Simulation summary

According to LDA, the (100) surface of CaHOF (space group Pmn21) (10.6 Å film) has an E$_{vac}$ − E$_{CBM}$ of 1.95 eV. According to PBEsol, a (100) slab of Ba$_{2}$F$_{6}$Pb (space group Immm) (6.4 Å thick film) has an E$_{vac}$ − E$_{CBM}$ of 0.97 eV. At the BEEF-vdW level, a (100) slab of F$_{2}$O$_{3}$Sr$_{2}$Ti (space group P4/nmm) (9.4 Å thick film) shows an E$_{vac}$ − E$_{CBM}$ of 3.02 eV. At the HSE06 level, a (001) slab of potassium hexabromoosmate (space group C2/m) (11.9 Å thick film) shows an E$_{vac}$ − E$_{CBM}$ of 4.64 eV. At the HSE06 level, a (11$\bar{2}$0) slab of Cs$_{2}$S$_{3}$TeY$_{2}$ (space group P3m1) (8.3 Å thick film) shows an E$_{vac}$ − E$_{CBM}$ of 1.45 eV. At the HSE06 level, a (110) slab of Mg$_{2}$S$_{2}$SeZn (space group Cmc2$_{1}$) (18.0 Å thick film) shows an E$_{vac}$ − E$_{CBM}$ of 3.12 eV. According to r²SCAN, the (110) surface of YMoN3 (space group P21/m) (8.9 Å film) has an E$_{vac}$ − E$_{CBM}$ of 3.88 eV. According to HSE06+D3(BJ), a freestanding sheet of O$_{6}$Sb$_{2}$U (space group C2/m) (2-layer stack) has an E$_{vac}$ − E$_{CBM}$ of 3.39 eV.